Within r²SCAN, La2Pd4Sb3P (P-4m2) is found to have a theoretical band-gap energy (incl. SOC) of 0.00 eV.
Within r²SCAN+rVV10 shifted to the HSE06 gap, C3H3N3O2 (P21/c) is found to have a long-wavelength index of refraction of 1.85, a clamped-ion dielectric permittivity ε(∞) of 3.44, an index of refraction at 589 nm of 1.94, a long-wavelength refractive-index anisotropy of 0.579, a birefringence Δn at 589 nm of 0.692 and a V-number of 11.